DFT results

Q: What does rev-vdW-DF2 give for CCHCHCHC adsorbed on (110)-oriented, Al/Co-terminated CoAl after predeposition of 13.2 Al atoms per nm² (0.91 nm² cell)?
A: The Bader net charge Q_ads is -3.63 e, the Δφ on adsorption is -0.31 eV and the highest-frequency harmonic mode of the adsorbate is 3069 cm^-1.

Q: What does r2SCAN+rVV10 give for a surface Hf atom (bonded to 4 O and 2 F, and to O of the adsorbate; 1.1 Å below the adsorbate-free surface's top heavy atom; one of 2 alike) beside intact adsorbed Mo(CO)6 on fluorinated monoclinic HfO2(001) surface with 7.6 bridging F atoms per nm² (coverage 0.95 per nm²) (remark: one of several forms of this termination; the surface is metastable, as it has a lower form)?
A: The length of the shortest hafnium–oxygen bond is 1.93 angstrom, the longest Hf–O bond length is 2.19 angstrom, the length of the shortest hafnium–fluorine bond is 2.11 angstrom, the longest Hf–F bond length is 2.15 angstrom and the length of the Hf-O bond to the adsorbed species is 2.55 angstrom.

Q: What does r2SCAN give for an extra scandium atom in amorphous hydrogenated silicon carbide (a-SiC:H) with H content of 42% (charge +1, mean over cells) (remark: the glass is a bond-switching model)?
A: The total magnetisation at the starting point of the migration path is 0.0 μB, the d_min(Sc–X), X = any atom, migration initial state is 1.91 angstrom and the glass strain energy at the initial minimum of the migration path is 3.56 eV.

Task: estimate the RPBE//r2SCAN+rVV10 result for the etch step CHF3(g) → CHF (on 1 Ni) + 2 F (each on 1 Al) (CHF3 breaking its C-F bond) on NiAl(110) at zero adsorbate coverage (0.92 nm² cell) (remark: not checked against measurements).
Answer: binding energy of the reactant on the surface before reaction (negative if bound) 0.07 eV and ΔE_rxn (separated reactants → product) -0.60 eV